Simulation summary

compound; case; method; remark; result
polar Pca2₁ phase of ZrO₂ with 6.25 cat.% Er and compensating vacancies on 1.56% of O sites; (111) film, equibiaxial strain 0%, one SQS realization, cell contents Zr₃₀Er₂O₆₃; r2SCAN+rVV10; -; "mean Born effective charge of Er 3.94 e; mean Born effective charge of Zr 5.34 e; mean Born effective charge of O -2.67 e"
an O vacancy near the interface of amorphous Al2O3 on amorphous InGa3Zn2O8; 0.4 Å into the amorphous Al2O3 from interface 2; HISS; "one site in one model; shallow levels aren't counted; includes a wider rearrangement of the stack; a lower structure may be missing"; stable charge across the gap of amorphous InGa3Zn2O8 2 e